Calculated properties

Q: What does r²SCAN give for Ca3Cu2Ga3 (Cmcm)?
A: The states at the Fermi level is 0.56 per eV per atom.

Q: What does r²SCAN give for MnNi2Pd8 (C2/m, No. 12)?
A: The states at the Fermi level is 0.76 per eV per atom.

Task: estimate the r²SCAN result for MnAl5 (P6322, No. 182).
Answer: states at the Fermi level 0.39 per eV per atom

Task: estimate the r²SCAN result for Nb2VRu5B2 (P4/mbm, No. 127).
Answer: states at the Fermi level 0.23 per eV per atom

Q: What does r²SCAN give for YMg7 (P-6m2, No. 187)?
A: The states at the Fermi level is 0.56 per eV per atom.

Task: estimate the r²SCAN result for YAgO (Cmce).
Answer: states at the Fermi level 0.35 per eV per atom

Q: What does r²SCAN give for europium hexaboride (Pm-3m, No. 221)?
A: The states at the Fermi level is 0.27 per eV per atom.

Task: estimate the r²SCAN result for Y3Pd2Zn7 (R-3m, No. 166).
Answer: states at the Fermi level 0.55 per eV per atom